DFT results

Task: estimate the r²SCAN+rVV10//rev-vdW-DF2 result for dissociation of adsorbed CH<sub>3</sub>CH<sub>2</sub>CH<sub>2</sub>CH<sub>2</sub> into CH<sub>3</sub>CH<sub>2</sub>CH<sub>2</sub>CH* and H* on Al-terminated Al<sub>3</sub>Ti(110) (remark: not checked against measurements).
Answer: reaction energy for separately adsorbed reactants and products 0.21 eV